## (0001)-oriented α-Al₂O₃ with its surface hydroxylated to 15.3 bridging OH per nm², surface O atom (bonded to 2 Al, and to Al of the adsorbate; level with the adsorbate-free surface's top heavy atom; one of 2 alike) beside the adsorbed product of the step (O)2AlCl* + H2O → (O)2Al(OH)* + HCl (earlier: AlCl3 monomer binds at O-H and loses Cl as HCl, then the grafted group loses Cl as HCl to another O-H), adsorbate coverage of 0.73 per nm²
r²SCAN on r²SCAN+rVV10 geometries results
remark: the product may have lower forms
net Bader charge of the oxygen atom in the ground state: -1.65 e
QTAIM charge of O in the presence of the core hole, including the hole's charge: -0.92 e
difference between the highest and lowest initial-state O 1s shifts of like atoms: 0.08 eV

## α-cristobalite SiO₂ (101) with silanol number αOH = 4.9 nm⁻² (single silanols), surface O atom (bonded to Si, and to Sb of the adsorbate; 0.3 Å below the adsorbate-free surface's top heavy atom) beside the adsorbed product of the step O-SbCl2* + H → O-SbCl* + HCl (earlier: SbCl3 binds at O-H and loses Cl as HCl), adsorbate coverage of 0.61 per nm²
r²SCAN on r²SCAN+rVV10 geometries results
remark: the product may have lower forms
net Bader charge of the oxygen atom in the ground state: -1.47 e

## monoclinic ZrO₂, V(O)-Hf(Zr) pair, defect charge +2, O site with CN = 3, host d(O–Zr) = 2.05–2.16 Å
DFT-r2SCAN results
mean Bader charge on 2 O atoms at 3.2 Å from the defect centre: -1.32 e
Bader effective charge of an individual Zr atom at a distance of 3.3 Å from the defect center: 2.60 e
Bader effective charge of an individual O atom at a distance of 3.4 Å from the defect center: -1.35 e
mean Bader charge on 2 O atoms at 3.5 Å from the defect centre: -1.34 e
Bader effective charge of an individual O atom at a distance of 3.6 Å from the defect center: -1.31 e
Bader effective charge of an individual O atom at a distance of 3.7 Å from the defect center: -1.36 e

## bare monoclinic HfO2(001), O atom (bonded to O, and to O of the surface) of intact adsorbed O3, coverage 0.95 per nm²
r²SCAN on r²SCAN+rVV10 geometries results
remark: the surface is metastable, as it has a lower form; at best metastable, as a reacted form is lower; a bond of the surface opens
net Bader charge of the oxygen atom in the ground state: -0.01 e

## ordered Hf₀.₅Zr₀.₅O₂ (Pc), V(O)-Ta(Hf) pair, polar orthorhombic phase, Hf and Zr in alternate (001) planes, charge -1, on the O site with 2 Hf at 2.12 to 2.24 Å and 2 Zr at 2.15 to 2.26 Å, atom: O with 1 Ta at 1.96 Å and 2 Zr at 2.08 to 2.14 Å, 2.0 Å from the defect
DFT-r2SCAN results
remark: the vacancy's electrons may be shared out unevenly
net Bader charge on O in the ground state: -1.30 e
defect-induced change in the Bader charge on oxygen: 0.02 e

## hydroxylated hexagonal La2O3(0001), with 10.0 OH per nm², surface O atom (bonded to 3 La, and to Al of the adsorbate; 0.3 Å below the adsorbate-free surface's top heavy atom) beside the adsorbed product of the step O-AlCl2* + H2O → O-AlCl(OH)* + HCl (earlier: AlCl3 monomer binds at O-H and loses Cl as HCl), coverage 0.83 per nm²
r²SCAN on r²SCAN+rVV10 geometries results
remark: one of several forms of this termination; the surface is metastable, as it has a lower form; the product may have lower forms; a little less sure, as it converged slowly
QTAIM charge of O in the presence of the core hole, including the hole's charge: -0.88 e